First-principles data

| compound | space group | theory | result |
|---|---|---|---|
| GaAgSiO5 | Pmma | r²SCAN | enthalpy of formation -1.7 eV per atom |
| V2TiO6 | P-1 | r²SCAN+U | computed bandgap energy 0.3 eV |